First-principles data

Compound & Symmetry & Case & Functional & Remark & Magnetic moment [μB per atom] \\
\hline
TaMnAu$_6$ & C2/m & - & BEEF-vdW & - & 0.54 \\
MnFeGe$_2$ & Cmmm & - & BEEF-vdW & - & 0.17 \\
AuCu3-type GdSn$_3$ & - & - & LDA (VWN) & not the ground state & 1.69 \\
CuCo$_5$ & Cmmm & - & HISS & - & 1.64 \\
Rh4Au2Ni5 & P-1 & - & DFT (PBEsol) & - & 0.33 \\
Zr$_2$FeNi$_9$ & P4/mmm & - & HISS & - & 0.50 \\
Cu2MnI4 & Fmm2 & on the lattice of Cu2CoI4 & DFT (r2SCAN) & - & 0.00 \\
Sr2FeWSe6 & Fm-3m & - & DFT (r2SCAN) & - & 0.40 \\
VZrS$_2$Se$_2$ & P$\bar{3}$m1 & at 3 GPa & LDA (VWN) & - & 0.12 \\
Hf5Mn4Cu & P4/mmm & +2.4% uniaxial strain along [110], other dimensions held & DFT (PBEsol) & - & 0.20 \\
BaFeSbO6 & P312 & spins alternating (10-10) planes & DFT (r2SCAN) & - & 0.00 \\
YFeCd5 & P4/mmm & +0.8% biaxial strain in the (110) plane & DFT (r2SCAN) & not the ground state & 0.00 \\